formula & symmetry & theory & energy of formation [eV per atom] \\
\hline
Mn$_{7}$Pb & Fm$\bar{3}$m, no. 225 & r²SCAN & 0.22 \\
ordered Sn$_{0.5}$Ge$_{2.5}$N$_{4}$ & F$\bar{4}$3m, no. 216 & r²SCAN & 0.00 \\